Computed values

Formula	Space group	Case	Functional	Remark	Lowest optical phonon at the zone centre (negative if imaginary) [cm⁻¹]
orthorhombic TaMnIrNi	Pmmm	-	DFT (r2SCAN)	-	136.5
trigonal InGa5P3Sb3	P3m1	P = 3 GPa	GAM	doubtful: differences from other cells or methods may come from unequal k-meshes, smearings or other settings	12.80
trigonal Ag2GaAl2	P-3m1	-	SevenNet-l3i5 (machine-learned potential)	-	56.72
Mg2Sc2Pd	I4/mmm	-	DFT (PBEsol)	-	99.71